First-principles data

formula, space group, case, method, result
Sn2VTiS8, C2/m, "neutral vanadium self-interstitial, 24-atom supercell", PBEsol+DMFT, maximum long-time d-shell magnetic moment in the paramagnetic phase 2.857 μB; max. d-shell μ_inst 3.015 μB
NiInSb, F-43m, -, PBEsol+DMFT, maximum long-time d-shell magnetic moment in the paramagnetic phase 0.059 μB; max. d-shell μ_inst 0.953 μB; quasiparticle mass enhancement 1.168